## carbon ditelluride (Pa-3, #205)
HSE results
calculated smallest direct gap: 1.894 eV
hole mass (harmonic mean over directions): 0.651 m_e